Calculations on NbKS₂ (space group P6₃/mmc) with BEEF-vdW yield a formation energy of -1.23 eV per atom.

With DFT (r2SCAN), we obtain for HgLi₂SiSe₂Te₂ (space group Fmm2) a formation energy of -0.68 eV per atom.

With PET-MAD-S 1.6 (machine-learned potential), we obtain for AlGaIn₂As₄ (space group Pmm2) a formation energy of -0.44 eV per atom.

Calculations on NbVB2 (space group Amm2) with hybrid DFT (HSE06) yield a formation energy of -0.91 eV per atom.

Calculations on Co₂Cr (space group Fmmm) with DFT (r2SCAN) yield a formation energy of 0.37 eV per atom.

With DFT (LDA), we obtain for cubic Cu₃N a formation energy of 0.22 eV per atom. In the lab, it shows a formation enthalpy of 17.8 kcal/mol (298 K).

Calculations on GaB₄P₄Sb (space group Imm2) with r2SCAN-L (remark: doubtful: it includes the strain energy of another functional's geometry) yield a formation energy of -0.14 eV per atom.

With hybrid DFT (HSE06), we obtain for PdPtSi (space group F-43m) a formation energy of -0.82 eV per atom.

With DFT (r2SCAN), we obtain for PtSn₂Se₆ (space group P-31m) (remark: doubtful: it includes the strain energy of another functional's geometry) a formation energy of -0.46 eV per atom.

Calculations on B5P3AsSb (space group R3m) with DFT (LDA) (remark: doubtful: it includes the strain energy of another functional's geometry) yield a formation energy of -0.11 eV per atom.

With SevenNet-0+D3(BJ) (machine-learned potential), we obtain for TlAgRb₂I₄ (space group P2/m) a formation energy of -1.18 eV per atom.

With DFT (r2SCAN), we obtain for AlPd₂Sr (space group Pmmn) a formation energy of -0.79 eV per atom.

Calculations on GaInSc₂Sr₂ (space group Imma) with optPBE-vdW yield a formation energy of -0.37 eV per atom.

With MS-PBEl, we obtain for Sc₂Te (space group P-3m1) a formation energy of -0.64 eV per atom.

Calculations on TaNb2Au6 (space group R-3m) with BEEF-vdW yield a formation energy of -0.02 eV per atom.

With DFT-PBEsol, we obtain for Cd₃CaO₄ (space group Cmmm) a formation energy of -1.59 eV per atom.